amorphous In-Ga-Zn oxide (In:Ga:Zn = 1:3:6), O atom (bonded to 2 Ga and 2 Zn; 3.07 Å from the defect) at an O vacancy holding one H (charge -1; as H on metal; the missing O was bonded to 1 In, 2 Ga and 1 Zn; nearest metals Ga at 1.7 Å, Ga at 1.7 Å, Zn at 1.9 Å, In at 2.6 Å and Ga at 3.2 Å)
functional: HSE06 on r²SCAN geometries
remark: such values missed their lab check; a learned potential made the glass; metals trap two of the electrons, and in HSE06 such forms are almost never as stable as charge +1
quadrupole coupling C_Q of ¹⁷O: 2.72 MHz

amorphous InGaZnO4 of low density (4.75 g/cm³), O atom (bonded to 1 In, 1 Ga and 1 Zn; 3.96 Å from the defect) at interstitial H (charge +1; as a hydroxyl; nearest metals Zn at 2.5 Å, In at 2.6 Å, Zn at 2.6 Å, In at 2.8 Å and In at 3.0 Å)
functional: DFT (r2SCAN)
remark: such values missed their lab check; a learned potential made the glass
quadrupole coupling C_Q of ¹⁷O: 3.89 MHz
field-gradient asymmetry η: 0.81

a-InGaZnO (In:Ga:Zn = 1:4:1), O atom (bonded to 3 Ga; to 1 In and 3 Ga without the defect; 3.04 Å from the defect) at interstitial H (charge +1; as a hydroxyl; nearest metals Ga at 2.4 Å, Ga at 2.6 Å, In at 2.6 Å, Ga at 2.8 Å and Ga at 2.9 Å)
functional: HSE06 on r²SCAN geometries
remark: such values missed their lab check; a learned potential made the glass; includes a lasting rearrangement of the glass
quadrupole coupling C_Q of ¹⁷O: 6.28 MHz

amorphous In-Ga-Zn oxide (In:Ga:Zn = 2:1:1), O atom (bonded to 1 In and 2 Zn; to 2 In and 2 Zn without the defect; 3.18 Å from the defect) at an O vacancy (charge 0; the missing O was bonded to 2 In and 2 Zn; nearest metals In at 1.3 Å, In at 1.8 Å, Zn at 2.3 Å, Zn at 2.7 Å and Ga at 3.5 Å)
functional: LAK on r²SCAN geometries
remark: such values missed their lab check; a learned potential made the glass; includes a lasting rearrangement of the glass; the sign means little, as η is near 1
quadrupole coupling C_Q of ¹⁷O: 2.84 MHz

a-InGaZnO (In:Ga:Zn = 3:1:1), O atom (bonded to 3 In and 1 Ga; 3.93 Å from the defect) at an O vacancy holding one H (charge -1; as H on metal; the missing O was bonded to 2 In and 2 Zn; nearest metals Ga at 1.6 Å, In at 1.6 Å, Zn at 2.1 Å, Ga at 3.2 Å and Zn at 3.4 Å)
functional: HSE06 on r²SCAN geometries
remark: such values missed their lab check; a learned potential made the glass; it may ionize in a larger cell; metals trap two of the electrons, and in HSE06 such forms are almost never as stable as charge +1
quadrupole coupling C_Q of ¹⁷O: 1.76 MHz

amorphous Ga-Zn oxide (Ga:Zn = 1:2), O atom (bonded to 1 Ga and 3 Zn; 3.90 Å from the defect) at interstitial H (charge -1; as H on metal; nearest metals Zn at 1.6 Å, Zn at 1.8 Å, Ga at 2.8 Å, Ga at 2.9 Å and Ga at 3.1 Å)
functional: LAK on r²SCAN geometries
remark: such values missed their lab check; a learned potential made the glass; usually not the lowest form at this charge
quadrupole coupling C_Q of ¹⁷O: -2.54 MHz

amorphous In-Ga oxide (In:Ga = 3:1), O atom (bonded to 4 In; to 3 In without the defect; 3.54 Å from the defect) at an O vacancy holding one H (charge -1; as H on metal; the missing O was bonded to 3 In and 1 Ga; nearest metals Ga at 1.3 Å, In at 1.7 Å, In at 2.6 Å, In at 2.6 Å and In at 3.7 Å)
functional: HSE06 on r²SCAN geometries
remark: such values missed their lab check; a learned potential made the glass; metals trap two of the electrons, and in HSE06 such forms are almost never as stable as charge +1
quadrupole coupling C_Q of ¹⁷O: -2.67 MHz

amorphous InGaO_x (In/Ga = 1/1), O atom (bonded to 2 Ga at 1.80 to 1.83 Å), defect-free, quenched sample 4
functional: LAK on r²SCAN geometries
remark: such values missed their lab check; a learned potential made the glass
quadrupole coupling C_Q of ¹⁷O: -5.04 MHz

a-InGaZnO (In:Ga:Zn = 2:2:1), O atom (bonded to 2 In and 1 Ga at 1.83 to 2.13 Å), defect-free, quenched sample 4
functional: LAK on r²SCAN geometries
remark: such values missed their lab check; a learned potential made the glass
quadrupole coupling C_Q of ¹⁷O: 5.40 MHz

a-InGaZnO (In:Ga:Zn = 1:2:1), O atom (bonded to 1 In and 2 Ga at 1.88 to 2.11 Å), defect-free, quenched sample 2
functional: DFT (r2SCAN)
remark: such values missed their lab check; a learned potential made the glass
quadrupole coupling C_Q of ¹⁷O: 4.25 MHz
field-gradient asymmetry η: 0.38

amorphous In-Zn oxide (In:Zn = 2:1), O atom (bonded to 3 In; 3.32 Å from the defect) at an O vacancy holding one H (charge -1; as H on metal; the missing O was bonded to 3 In; nearest metals In at 2.0 Å, In at 2.0 Å, In at 2.2 Å, In at 3.3 Å and In at 3.8 Å)
functional: HSE06 on r²SCAN geometries
remark: such values missed their lab check; a learned potential made the glass; the structure isn't a minimum in HSE06; it may ionize in a larger cell; metals trap two of the electrons, and in HSE06 such forms are almost never as stable as charge +1; includes a lasting rearrangement of the glass
quadrupole coupling C_Q of ¹⁷O: 5.24 MHz

amorphous InGaO_x (In/Ga = 2/1), O atom (bonded to 4 In at 2.08 to 2.55 Å), defect-free, quenched sample 1
functional: LAK on r²SCAN geometries
remark: such values missed their lab check; a learned potential made the glass
quadrupole coupling C_Q of ¹⁷O: -1.30 MHz